Computed values

formula & symmetry & method & separation of the closest pair of atoms [Å] \\
\hline
SrYAgSe₃ & P2₁/m & DFT (PBEsol) & 2.605 \\
RuBiO₄ & P2₁/c & DFT (PBEsol) & 1.898 \\
Pb₆S₂SeTe₃ & C2/m & r2SCAN meta-GGA & 3.025 \\
β-TaNO & P21/c & HSE06 hybrid DFT & 2.008 \\
PbGe2F6 & C2/m & r2SCAN meta-GGA & 1.843 \\
Ag₈Sn₃ & C2/m & r2SCAN meta-GGA & 2.908 \\
IrBiP & P2₁/c & r2SCAN meta-GGA & 2.347 \\
InGaNAs & Cm & r2SCAN meta-GGA & 2.045 \\